Calculated properties

o-HfO₂ (Pca2₁, no. 29), pair made of a strontium substitutional on hafnium and a tantalum substitutional on hafnium, charge -2, spin 1/2, about C1 symmetry, nucleus: Sr with 8 O at 2.27 to 3.05 Å, part of the defect, 3.7 Å from the atom with the most spin
functional: HSE06 hybrid DFT
remark: the electron may be partly the host's own; the sign means little, as η is near 1
quadrupole coupling eQVzz/h of ⁸⁷Sr: -45.7 MHz
field-gradient asymmetry η: 0.90

diamond cubic Si (Fd-3m), Au on Si's site next to interstitial Li, charge +1, spin 3/2, about C3v symmetry, nucleus: Si with 4 Si at 2.36 Å, 5.96 Å from the atom with the most spin, mean of 6 alike
functional: DD-PBE0 on HSE06 geometries
remark: the ground state is unsure
net spin on the atom (in its Voronoi cell): 0.033 electrons

Ge(100)-(2×1):H,OH (one of each per dimer, OH at the same end of every dimer in a row), band of the antisymmetric C-H stretch of CH3 bonded to N (the highest in wavenumber of 3 such; one mode per cell) at the reacting site after the step O-H* + Hf(NEtMe)4 → O-Hf(NEtMe)3* + HNEtMe, A_cell = 1.3 nm²
functional: rev-vdW-DF2
remark: not checked against measurements; the product may have lower forms
infrared intensity (per cell, field normal to the surface): 0.0 km/mol

Nb(2 1 1) (Im3̄m, no. 229), 16.2 Å slab cut with a step profile, in-plane cell lengths 2.86 and 9.34 Å, Nb lying 1.09 Å inward of the outermost atom
functional: r2SCAN meta-GGA
remark: r2SCAN probably overstates the clean faces' magnetism
Bader charge: -0.07 e
shortest Nb-Nb distance: 2.675 Å

GaMe3 adsorbed on α-cristobalite SiO2(101) with 4.9 OCH3 per nm², coverage 0.61 per nm², intact
functional: r²SCAN+rVV10
remark: at best metastable, as a reacted form is lower in r2SCAN+rVV10
deformation energy of the surface: 0.21 eV
deformation energy of the adsorbate: 0.12 eV
interaction energy of the deformed adsorbate and surface: -1.07 eV
nonlocal dispersion term of the adsorption energy: -0.40 eV

a-InGaZnO₄ (low density, 4.75 g/cc), O atom (neighbours Zn at 1.86 Å (which has 3 O), Ga at 1.93 Å (4 O), Ga at 1.98 Å (5 O); 3.73 Å from the defect) at an O vacancy (charge +2; the missing O was bonded to 2 In and 1 Zn; nearest metals In at 2.5 Å, Zn at 2.6 Å, In at 2.7 Å, Ga at 3.3 Å and Ga at 3.6 Å), broadened by 1 eV, energy scale aligned to the experimental peak of ZnO
functional: r²SCAN with a full core hole
remark: not checked against measurements; a learned potential made the glass; the structure isn't a minimum in HSE06; includes a lasting rearrangement of the glass
peak cross-section of the O K-edge absorption (1st of 3 peaks): 1.58 Mb
peak cross-section of the O K-edge absorption (2nd of 3 peaks): 0.50 Mb
peak cross-section of the O K-edge absorption (3rd of 3 peaks): 0.47 Mb

a single Co adatom on Ru(0001) with Ge in a quarter of its top layer
functional: RPBE
remark: the same calculation in r2SCAN+rVV10 missed its lab check on metal adatoms; the added element's arrangement is assumed
adsorption energy from the free atom (negative if bound): -3.163 eV

3C-SiC (F4̄3m, no. 216), copper substitutional on silicon, defect charge -1, spin magnetic moment 2 μB
functional: HSE06 (partly with r²SCAN force constants) + T-matrix
remark: not checked against measurements; the defect's scattering is probably a little low; a charged defect's resonance can depend on the cell's size; leaves out scattering by the defect's spin or reorientation; rough, as its electronic state depends on the k-points
lowest resonant phonon-scattering frequency (sharp or broad, from the scattering phase shifts): 3.5 THz